Simulation summary

r2SCAN run on Y8Ni4AlGa3 (I4/mmm) finished: density of states within about 0.4 eV of the Fermi energy = 0.588 states/eV per atom, ΔE_mix vs. P4/mmm Y2NiGa and P4/mmm Y2NiAl = 1.995 meV atom⁻¹
PET-OMat-S (machine-learned potential) run on ZrIr2Zn(110) surface (Fm-3m), slab thickness = 8.9 Å finished: surface energy σ = 1.81 J/m2
HSE06 run on FeTeSe (P2/m), neutral interstitial He atom (He_i), 24 atoms per supercell finished: calculated maximum gap around the Fermi energy = 0.429 eV, calculated HOMO-LUMO energy gap ΔE_HL = 0.429 eV
r2SCAN+rVV10 run on Y4FeGa12 (Im-3m) finished: largest local magnetic moment (spin contribution) = 2.418 μ_B
r2SCAN+rVV10 run on TiVMn2S8 (P-1) finished: net spin moment = 0.58 μ_B/atom
r2SCAN+D3(BJ) run on Nb3CN2 (P-6m2), O dopant on a N site (O_N) (site 2 of 3), 1 in every 16 substituted finished: ΔE_sub = -1.91 eV
HSE06 run on Ti5Sn3 (P6_3/mcm), Ta dopant on a Ti site (Ta_Ti) (15-fold site), 1 in every 20 substituted finished: density of states within about 0.4 eV of the Fermi energy = 0.541 states/eV per atom
r2SCAN+rVV10 run on HfNb2Al2 (P4/mbm) finished: density of states within about 0.4 eV of the Fermi energy = 0.621 states/eV per atom
MACE-MPA-0 (machine-learned potential) run on Ag6Zn6Sn (C2/m), Cd dopant on an Ag site (Cd_Ag) (site 3 of 3), 1 in every 12 substituted finished: ΔE_sub = 0.07 eV
MACE-MPA-0 (machine-learned potential) run on Ag2CuAsO4 (P1), S dopant on an O site (S_O) (site 3 of 4), 1 in every 16 substituted finished: ΔE_sub = 1.44 eV
r2SCAN run on CaCu2Ge(10-10) surface (P6_3/mmc), slab thickness = 7.1 Å (remark: doubtful) finished: density of states within about 0.2 eV of the Fermi energy = 0.235 states/eV per atom
PBEsol run on Hf2N2O(010) surface (P2_1/m), slab thickness = 5.1 Å finished: calculated minimum direct energy gap = 1.155 eV